| formula | symmetry | system | functional | remark | result |
|---|---|---|---|---|---|
| ordered Mg0.25Zn0.75O | Cm, #8 | O_i center | r2SCAN with HSE06 band edges | further charges may be stable | (2−/0) defect level above the top of the valence band 2.70 eV; (2−/0) defect level below the bottom of the conduction band 0.38 eV |
| zinc-blende Si0.5Ge0.5 | - | P_Si-H_i pair, ordered alloy phase | r²SCAN | P_Si–H_i(+2) can rearrange into a lower defect | (0/2+) defect level above the top of the valence band -0.09 eV |